Task: estimate the LAK on r2SCAN geometries result for an O atom (bonded to 2 Ga and 1 Zn; 3.72 Å from the defect) at an O vacancy (charge +2; the missing O was bonded to 1 Ga and 3 Zn; nearest metals Zn at 2.2 Å, Zn at 2.4 Å, Zn at 2.8 Å, Ga at 2.9 Å and Ga at 3.1 Å) in amorphous Ga-Zn oxide (Ga:Zn = 1:5) (remark: such values missed their lab check; a learned potential made the glass; includes a lasting rearrangement of the glass).
Answer: quadrupole coupling C_Q of ¹⁷O 4.69 MHz

Q: What does r2SCAN give for an O atom (bonded to 2 Ga and 2 Zn; 3.03 Å from the defect) at an O vacancy (charge +2; the missing O was bonded to 1 Ga and 2 Zn; nearest metals Zn at 2.5 Å, Zn at 2.5 Å, Ga at 2.8 Å, Ga at 3.1 Å and Ga at 3.4 Å) in amorphous Ga-Zn oxide (Ga:Zn = 1:1) (remark: such values missed their lab check; a learned potential made the glass; includes a lasting rearrangement of the glass)?
A: The quadrupole coupling C_Q of ¹⁷O is 3.34 MHz and the field-gradient asymmetry η is 0.86.

Task: estimate the r2SCAN result for an O atom (bonded to 2 In and 1 Zn; 3.99 Å from the defect) at an O vacancy (charge +2; the missing O was bonded to 4 In; nearest metals In at 2.2 Å, In at 2.5 Å, In at 2.5 Å, In at 2.6 Å and In at 3.1 Å) in amorphous indium gallium zinc oxide with an atomic ratio of In:Ga:Zn = 4:1:1 (remark: such values missed their lab check; a learned potential made the glass).
Answer: quadrupole coupling C_Q of ¹⁷O 5.77 MHz and field-gradient asymmetry η 0.40

Task: estimate the r2SCAN result for an O atom (bonded to 4 Zn; 3.38 Å from the defect) at interstitial H (charge +1; as a hydroxyl; nearest metals Zn at 2.3 Å, Zn at 2.4 Å, In at 2.5 Å, In at 2.7 Å and Zn at 2.9 Å) in non-crystalline In-Zn oxide of metal composition In:Zn = 1:5 (remark: such values missed their lab check; a learned potential made the glass).
Answer: quadrupole coupling C_Q of ¹⁷O -1.71 MHz and field-gradient asymmetry η 0.52

Q: What does HSE06 on r2SCAN geometries give for an O atom (of a hydroxyl; neighbours Zn at 2.02 Å (which has 4 O), Zn at 2.06 Å (4 O), In at 2.20 Å (5 O); H at 0.990 Å; 0.99 Å from the defect) at interstitial H (charge +1; as a hydroxyl; nearest metals Zn at 2.4 Å, Zn at 2.4 Å, Zn at 2.6 Å, Zn at 2.6 Å and In at 2.6 Å) in non-crystalline In-Zn oxide of metal composition In:Zn = 1:3 (remark: such values missed their lab check; a learned potential made the glass)?
A: The quadrupole coupling C_Q of ¹⁷O is -4.84 MHz and the field-gradient asymmetry η is 0.83.

Task: estimate the HSE06 on r2SCAN geometries result for an O atom (bonded to 1 Ga and 2 Zn at 1.84 to 1.95 Å) in non-crystalline Ga-Zn oxide of metal composition Ga:Zn = 1:2 (defect-free, quenched sample 7) (remark: such values missed their lab check; a learned potential made the glass).
Answer: quadrupole coupling C_Q of ¹⁷O 4.29 MHz

Q: What does LAK on r2SCAN geometries give for an O atom (bonded to 2 In and 1 Zn; to 3 In and 1 Zn without the defect; 3.60 Å from the defect) at interstitial H (charge -1; as a hydroxyl; nearest metals Zn at 2.4 Å, Zn at 2.5 Å, Zn at 2.6 Å, Zn at 2.8 Å and In at 3.3 Å) in amorphous In-Zn oxide (In:Zn = 1:1) (remark: such values missed their lab check; a learned potential made the glass; it may ionize in a larger cell; metals trap two of the electrons, and in HSE06 such forms are almost never as stable as charge +1; the sign means little, as η is near 1)?
A: The quadrupole coupling C_Q of ¹⁷O is -3.52 MHz.

Q: What does r2SCAN give for an O atom (bonded to 2 In and 2 Ga; 2.85 Å from the defect) at interstitial H (charge -1; as H on metal; nearest metals Ga at 1.5 Å, In at 2.0 Å, In at 2.8 Å, Ga at 3.1 Å and In at 3.5 Å) in non-crystalline In-Ga oxide of metal composition In:Ga = 1:1 (remark: such values missed their lab check; a learned potential made the glass; usually not the lowest form at this charge)?
A: The quadrupole coupling C_Q of ¹⁷O is 2.03 MHz and the field-gradient asymmetry η is 0.71.

Task: estimate the LAK on r2SCAN geometries result for an O atom (bonded to 1 In and 2 Ga; 3.79 Å from the defect) at an O vacancy with one H 3.4 Å away (charge +1; as H on metal; the missing O was bonded to 1 In and 3 Ga; the metals nearest to the vacant site are Ga at 1.8 Å, Ga at 2.0 Å, Ga at 2.2 Å, In at 2.7 Å and Ga at 3.3 Å) in amorphous In-Ga oxide (In:Ga = 1:2) (remark: such values missed their lab check; a learned potential made the glass; the sign means little, as η is near 1).
Answer: quadrupole coupling C_Q of ¹⁷O -4.75 MHz

Task: estimate the LAK on r2SCAN geometries result for an O atom (bonded to 4 In; to 3 In and 1 Ga without the defect; 2.98 Å from the defect) at an O vacancy with one H 6.0 Å away (charge -1; as H on metal; the missing O was bonded to 1 In and 2 Ga; the metals nearest to the vacant site are In at 2.0 Å, Zn at 2.3 Å, Ga at 2.5 Å, Ga at 3.0 Å and In at 3.1 Å) in amorphous indium gallium zinc oxide with an atomic ratio of In:Ga:Zn = 2:3:1 (remark: such values missed their lab check; a learned potential made the glass; it may ionize in a larger cell; metals trap two of the electrons, and in HSE06 such forms are almost never as stable as charge +1).
Answer: quadrupole coupling C_Q of ¹⁷O 3.39 MHz

Task: estimate the HSE06 on r2SCAN geometries result for an O atom (bonded to 2 Ga and 1 Zn; 2.20 Å from the defect) at an O vacancy (charge 0; the missing O was bonded to 3 Ga; nearest metals Ga at 1.6 Å, Ga at 1.7 Å, Ga at 2.1 Å, Zn at 2.8 Å and Ga at 3.0 Å) in amorphous Ga-Zn oxide (Ga:Zn = 5:1) (remark: such values missed their lab check; a learned potential made the glass).
Answer: quadrupole coupling C_Q of ¹⁷O 4.84 MHz

Task: estimate the HSE06 on r2SCAN geometries result for an O atom (bonded to 1 In and 3 Zn at 1.97 to 2.15 Å) in non-crystalline In-Zn oxide of metal composition In:Zn = 1:2 (defect-free, quenched sample 5) (remark: such values missed their lab check; a learned potential made the glass).
Answer: quadrupole coupling C_Q of ¹⁷O 2.13 MHz

Task: estimate the r2SCAN result for an O atom (bonded to 1 In and 2 Ga; 3.55 Å from the defect) at interstitial H (charge -1; as a hydroxyl; nearest metals Ga at 2.4 Å, In at 2.5 Å, In at 2.6 Å, In at 2.6 Å and In at 2.9 Å) in non-crystalline In-Ga oxide of metal composition In:Ga = 2:1 (remark: such values missed their lab check; a learned potential made the glass; it may ionize in a larger cell; metals trap two of the electrons, and in HSE06 such forms are almost never as stable as charge +1).
Answer: quadrupole coupling C_Q of ¹⁷O 4.62 MHz and field-gradient asymmetry η 0.62

Q: What does LAK on r2SCAN geometries give for an O atom (bonded to 3 In; 3.44 Å from the defect) at an O vacancy (charge 0; the missing O was bonded to 3 In; nearest metals In at 2.3 Å, In at 2.3 Å, In at 2.4 Å, In at 2.8 Å and In at 3.2 Å) in non-crystalline In-Zn oxide of metal composition In:Zn = 5:1 (remark: such values missed their lab check; a learned potential made the glass)?
A: The quadrupole coupling C_Q of ¹⁷O is 4.47 MHz.

Q: What does LAK on r2SCAN geometries give for an O atom (bonded to 1 In and 2 Ga; 3.76 Å from the defect) at an O vacancy (charge +2; the missing O was bonded to 4 In; nearest metals In at 2.2 Å, In at 2.5 Å, In at 2.6 Å, In at 2.7 Å and In at 3.1 Å) in amorphous indium gallium zinc oxide with an atomic ratio of In:Ga:Zn = 3:1:1 (remark: such values missed their lab check; a learned potential made the glass)?
A: The quadrupole coupling C_Q of ¹⁷O is 4.75 MHz.

Q: What does HSE06 on r2SCAN geometries give for an O atom (bonded to 2 In and 1 Ga; 2.98 Å from the defect) at an O vacancy holding one H (charge +1; as H on metal; the missing O was bonded to 3 In and 1 Ga; nearest metals In at 2.1 Å, In at 2.1 Å, Ga at 2.4 Å, In at 2.6 Å and In at 3.6 Å) in non-crystalline In-Ga oxide of metal composition In:Ga = 3:1 (remark: such values missed their lab check; a learned potential made the glass)?
A: The quadrupole coupling C_Q of ¹⁷O is 6.17 MHz.

Q: What does LAK on r2SCAN geometries give for an O atom (bonded to 2 In and 1 Ga; 3.18 Å from the defect) at an O vacancy holding one H (charge +1; as H on metal; the missing O was bonded to 1 In and 2 Ga; nearest metals Ga at 2.0 Å, In at 2.1 Å, Ga at 3.0 Å, Ga at 3.1 Å and Ga at 3.6 Å) in non-crystalline In-Ga oxide of metal composition In:Ga = 1:5 (remark: such values missed their lab check; a learned potential made the glass)?
A: The quadrupole coupling C_Q of ¹⁷O is -3.63 MHz.

Q: What does HSE06 on r2SCAN geometries give for an O atom (bonded to 1 In and 2 Zn; 3.14 Å from the defect) at interstitial H (charge +1; as a hydroxyl; nearest metals Ga at 2.5 Å, In at 2.7 Å, Zn at 2.7 Å, Zn at 2.7 Å and Zn at 2.9 Å) in amorphous indium gallium zinc oxide with an atomic ratio of In:Ga:Zn = 1:1:2 (remark: such values missed their lab check; a learned potential made the glass; the sign means little, as η is near 1)?
A: The quadrupole coupling C_Q of ¹⁷O is -4.22 MHz.

Task: estimate the LAK on r2SCAN geometries result for an O atom (bonded to 4 In; 3.71 Å from the defect) at interstitial H (charge -1; as a hydroxyl; nearest metals Zn at 2.4 Å, Zn at 2.5 Å, In at 2.7 Å, In at 2.8 Å and In at 3.0 Å) in non-crystalline In-Zn oxide of metal composition In:Zn = 2:1 (remark: such values missed their lab check; a learned potential made the glass; metals trap two of the electrons, and in HSE06 such forms are almost never as stable as charge +1; includes a lasting rearrangement of the glass).
Answer: quadrupole coupling C_Q of ¹⁷O 2.25 MHz

Task: estimate the r2SCAN result for an O atom (bonded to 3 In and 1 Zn; 3.42 Å from the defect) at an O vacancy (charge +2; the missing O was bonded to 2 In and 1 Ga; nearest metals Ga at 2.0 Å, In at 2.2 Å, In at 2.5 Å, Ga at 3.3 Å and Zn at 3.6 Å) in amorphous indium gallium zinc oxide with an atomic ratio of In:Ga:Zn = 2:1:2 (remark: such values missed their lab check; a learned potential made the glass; includes a lasting rearrangement of the glass).
Answer: quadrupole coupling C_Q of ¹⁷O -1.29 MHz and field-gradient asymmetry η 0.89

Q: What does r2SCAN give for an O atom (bonded to 1 Ga and 2 Zn at 1.80 to 1.99 Å) in amorphous In-Ga-Zn oxide (In:Ga:Zn = 1:3:6) (defect-free, quenched sample 7) (remark: such values missed their lab check; a learned potential made the glass)?
A: The quadrupole coupling C_Q of ¹⁷O is 3.61 MHz and the field-gradient asymmetry η is 0.37.

Q: What does r2SCAN give for an O atom (bonded to 3 Ga; 3.24 Å from the defect) at an O vacancy holding one H (charge -1; as H on metal; the missing O was bonded to 2 Ga and 2 Zn; nearest metals Ga at 1.6 Å, Ga at 2.1 Å, Zn at 2.4 Å, Zn at 3.3 Å and Zn at 3.4 Å) in non-crystalline Ga-Zn oxide of metal composition Ga:Zn = 2:1 (remark: such values missed their lab check; a learned potential made the glass; metals trap two of the electrons; includes a lasting rearrangement of the glass)?
A: The quadrupole coupling C_Q of ¹⁷O is 6.27 MHz and the field-gradient asymmetry η is 0.20.

Q: What does LAK on r2SCAN geometries give for an O atom (bonded to 2 In and 2 Zn; 3.60 Å from the defect) at interstitial H (charge +1; as a hydroxyl; nearest metals Zn at 2.4 Å, Ga at 2.4 Å, In at 2.4 Å, Zn at 2.6 Å and In at 2.7 Å) in amorphous In-Ga-Zn oxide (In:Ga:Zn = 2:1:3) (remark: such values missed their lab check; a learned potential made the glass; includes a lasting rearrangement of the glass; the sign means little, as η is near 1)?
A: The quadrupole coupling C_Q of ¹⁷O is -1.63 MHz.

Q: What does HSE06 on r2SCAN geometries give for an O atom (bonded to 3 In; 3.14 Å from the defect) at an O vacancy with one H 3.4 Å away (charge -1; as H on metal; the missing O was bonded to 3 In and 1 Zn; the metals nearest to the vacant site are Ga at 1.6 Å, In at 1.7 Å, In at 2.4 Å, Zn at 3.0 Å and In at 3.6 Å) in amorphous indium gallium zinc oxide with an atomic ratio of In:Ga:Zn = 2:1:1 (remark: such values missed their lab check; a learned potential made the glass; metals trap two of the electrons, and in HSE06 such forms are almost never as stable as charge +1)?
A: The quadrupole coupling C_Q of ¹⁷O is 4.26 MHz.

Q: What does r2SCAN give for an O atom (bonded to 2 In and 1 Ga; to 3 In and 1 Ga without the defect; 2.59 Å from the defect) at an O vacancy (charge +2; the missing O was bonded to 2 In and 1 Ga; nearest metals Ga at 1.8 Å, In at 2.4 Å, In at 2.6 Å, Zn at 3.2 Å and In at 3.5 Å) in amorphous indium gallium zinc oxide with an atomic ratio of In:Ga:Zn = 5:1:6 (remark: such values missed their lab check; a learned potential made the glass)?
A: The quadrupole coupling C_Q of ¹⁷O is -5.57 MHz and the field-gradient asymmetry η is 0.66.

Q: What does r2SCAN give for an O atom (bonded to 1 In, 2 Ga and 1 Zn; 3.40 Å from the defect) at interstitial H (charge +1; as a hydroxyl; nearest metals Zn at 2.4 Å, In at 2.6 Å, Zn at 2.8 Å, Ga at 3.2 Å and Ga at 3.4 Å) in amorphous indium gallium zinc oxide with an atomic ratio of In:Ga:Zn = 3:2:1 (remark: such values missed their lab check; a learned potential made the glass)?
A: The quadrupole coupling C_Q of ¹⁷O is 2.42 MHz and the field-gradient asymmetry η is 0.30.

Task: estimate the HSE06 on r2SCAN geometries result for an O atom (bonded to 2 In and 1 Ga; 1.92 Å from the defect) at an O vacancy (charge +2; the missing O was bonded to 3 In and 1 Ga; nearest metals Ga at 2.0 Å, In at 2.3 Å, In at 2.4 Å, In at 2.9 Å and In at 3.5 Å) in amorphous indium gallium zinc oxide with an atomic ratio of In:Ga:Zn = 10:1:1 (remark: such values missed their lab check; a learned potential made the glass; includes a lasting rearrangement of the glass).
Answer: quadrupole coupling C_Q of ¹⁷O 6.22 MHz

Q: What does LAK on r2SCAN geometries give for an O atom (bonded to 1 In and 3 Zn; 3.13 Å from the defect) at an O vacancy holding one H (charge -1; as H on metal; the missing O was bonded to 1 In and 2 Zn; nearest metals Zn at 1.6 Å, Zn at 1.8 Å, In at 1.8 Å, In at 2.8 Å and Zn at 2.8 Å) in amorphous indium gallium zinc oxide with an atomic ratio of In:Ga:Zn = 1:1:4 (remark: such values missed their lab check; a learned potential made the glass; metals trap two of the electrons, and in HSE06 such forms are almost never as stable as charge +1)?
A: The quadrupole coupling C_Q of ¹⁷O is -1.55 MHz.

Task: estimate the HSE06 on r2SCAN geometries result for an O atom (bonded to 2 Ga and 1 Zn; 3.72 Å from the defect) at interstitial H (charge -1; as a hydroxyl; nearest metals Ga at 2.4 Å, Ga at 2.4 Å, In at 2.8 Å, Ga at 2.9 Å and Ga at 3.0 Å) in amorphous indium gallium zinc oxide with an atomic ratio of In:Ga:Zn = 1:2:1 (remark: such values missed their lab check; a learned potential made the glass; it may ionize in a larger cell; metals trap two of the electrons, and in HSE06 such forms are almost never as stable as charge +1; includes a lasting rearrangement of the glass).
Answer: quadrupole coupling C_Q of ¹⁷O 5.98 MHz

Q: What does LAK on r2SCAN geometries give for an O atom (bonded to 1 In and 2 Ga; 3.25 Å from the defect) at an O vacancy with one H 2.7 Å away (charge -1; as H on metal; the missing O was bonded to 1 In, 1 Ga and 1 Zn; the metals nearest to the vacant site are In at 1.3 Å, Ga at 1.6 Å, Zn at 2.7 Å, In at 3.1 Å and Ga at 3.4 Å) in amorphous InGaZnO$_4$ generated with a cooling rate of 270 K/ps (remark: such values missed their lab check; a learned potential made the glass; metals trap two of the electrons, and in HSE06 such forms are almost never as stable as charge +1)?
A: The quadrupole coupling C_Q of ¹⁷O is 4.92 MHz.